{"formula": "InGaZnO4 with an amorphous structure", "case": "Ga atom (bonded to 4 O at 1.82 to 1.89 Å), defect-free quenched configuration #7", "xc": "HSE06 on r2SCAN geometries", "remark": "such values missed their lab check; a learned potential made the glass; the sign means little, as η is near 1", "quadrupole coupling C_Q of ⁷¹Ga [MHz]": 9.6}